| Compound | Symmetry | Theory | Electronic permittivity by r2SCAN |
|---|---|---|---|
| Y2BiInTa2O12 | P2/c | DFT-r2SCAN | 4.72 |
| Li4TeO5 | P-1 | DFT-r2SCAN | 3.19 |
| Zn2GaTaN4 | I-42m | DFT-r2SCAN | 6.13 |
| Zn8TeSe2S5 | P-42m | DFT-r2SCAN | 5.99 |